Calculated properties

Crystal  Space group  Theory  E_surf [J m-2]
B2 RhGa (210)  Pm-3m  r2SCAN+rVV10  1.86